First-principles data

## Si2GeSn [No. 156], under biaxial strain of +3% in the (0001) plane
DFT-r2SCAN results
remark: without LO-TO splitting
highest phonon wavenumber at q = 0 (without LO–TO splitting): 373 cm-1